r2SCAN+rVV10 gives MoCo2Ni (Fmmm) a mean atomic volume of 11.3 Å3/atom.
TASK gives a neutral Ga-on-Cr antisite (GaCr) in MgCrGaS4 (Imma) (28-atom simulation cell) a total spin moment ms of the cell of 9 Bohr magnetons and a maximum local spin moment of 3.027 Bohr magnetons.
rVV10 gives Y2Ga2I5Cl3 (P1) (remark: doubtful) a conduction-band effective mass of 1.20 m_e.
r2SCAN meta-GGA predicts that NaO(010) surface (Immm) (film thickness 4.8 Å) has an E_vac − E_CBM of 1.67 eV.
vdW-DF2 gives BeZn3S4(100) surface (I-42m) (film thickness 10.5 Å) a VBM depth below vacuum of 6.71 eV.
DFT (PBEsol) predicts that La6Sn3O2(101) surface (I4/mmm) (film thickness 4.8 Å) has an electronic density of states near the Fermi level (within about 0.2 eV) of 1.257 states/eV per atom.
DD-RSH-CAM predicts that Pt replacing Li (PtLi) (10-fold site) in Li4OBr2 (I4/mmm) (1/36 substitution) (remark: doubtful) has a calculated largest eigenvalue gap in the neighborhood of the Fermi level of 3.861 eV.
DFT (PBEsol) gives MgZrIrIn (F-43m) a hole effective mass mh* harmonically averaged over directions of 0.560 m_e, a VRH shear modulus G of 52.50 GPa, a modulus of elasticity (Hill average) of 140.2 GPa, an elastic stiffness constant C11 of 168.7 GPa and an elastic stiffness constant C12 of 128.1 GPa.
r2SCAN0 predicts that a neutral N-site vacancy (VN) (next to 1 In and 5 Sc) in YSc3In2N6 (Amm2) (24-atom simulation cell) (remark: doubtful) has a total spin moment ms of the cell of 0.498 Bohr magnetons and a maximum local spin moment of 0.058 Bohr magnetons.
DFT-LDA predicts that Y3As2PO12 (C222) (remark: doubtful: it includes the strain energy of another functional's geometry) has a formation energy per atom of -2.67 eV/atom.
HISS gives a neutral Al vacancy (next to 6 Al, 3 W and 3 Zr) in Zr3W3Al2C4 (P3m1) (48-atom cell) an electronic density of states near the Fermi level (within about 0.4 eV) of 0.382 states/eV per atom.
DFT (PBEsol) gives Zn substituting for Li (site 2 of 2) in Li3AlGa2O6 (C2/m) (1 in 12) a calculated largest eigenvalue gap in the neighborhood of the Fermi level of 3.746 eV and a calculated energy separation between the highest filled and lowest empty states of 0.000 eV.
HSE06 hybrid DFT gives MnRhP(010) surface (Pnma) (film thickness 5.4 Å) a calculated energy band gap of 0.00 eV.
DFT (PBEsol) gives Si replacing N (SiN) (site 2 of 3) in Al4N3P (Pm) (1/12 substitution) an energy of substitution of 5.60 eV.
PBEsol+DMFT predicts that gamma-TiAl has a largest paramagnetic-state d-shell local moment at long times of 0.306 Bohr magnetons and a largest equal-time local magnetic moment of any d shell of 1.658 Bohr magnetons.
r2SCAN meta-GGA predicts that Pt3Cu(11-20) surface (R-3m) (film thickness 8.2 Å) has a calculated energy band gap of 0.00 eV.
HSE06 hybrid DFT predicts that Cd replacing Mg (CdMg) (next to 12 Mg) in Mg7Au (Fm-3m) (1/56 substitution) (remark: doubtful) has an electronic density of states near the Fermi level (within about 0.4 eV) of 0.442 states/eV per atom.
HSE06 hybrid DFT predicts that ScMnF5 (C2/c) has a unit-cell parameter a of 8.883 angstrom, a lattice constant b of 6.506 angstrom and a unit cell dimension c of 7.787 angstrom.
r2SCAN meta-GGA gives the (100) surface of NbTe4 (P4/mcc) (13.0 Å film) a calculated energy band gap of 0.00 eV. Measurements on bulk NbTe4 (P4/mcc) find a band gap of 0 eV (metallic, no gap).
SOGGA predicts that Y6AuSe5(010) surface (C2/m) (film thickness 12.1 Å) has a calculated energy band gap of 0.00 eV.
HSE06 hybrid DFT gives a neutral Sb-site vacancy (VSb) (8-fold site) in RbMg4Sb3 (R-3m) (32-atom simulation cell) (remark: doubtful) a total spin moment ms of the cell of 0.500 Bohr magnetons and a maximum local spin moment of 0.011 Bohr magnetons.
PET-MAD-S 1.6 (machine-learned potential) gives a neutral interstitial Ar atom (Ar_{i}) in KNaIn2I4 (P2/m) (32-atom supercell, referenced to the pure elements) a formation enthalpy of 0.77 eV.
r2SCAN meta-GGA predicts that Cd substituting for Zn in ZnMn3O7 (R-3) (1 in 4) (remark: not the ground state) has an energy of substitution of 0.95 eV.
BEEF-vdW gives a neutral Ce-site vacancy (VCe) in CeRu2Ge2 (I4/mmm) (25-atom simulation cell) an electronic density of states near the Fermi level (within about 0.4 eV) of 1.260 states/eV per atom, a spin polarization around the Fermi energy of 46.31 %, a total spin moment ms of the cell of 3.152 Bohr magnetons and a maximum local spin moment of 0.737 Bohr magnetons.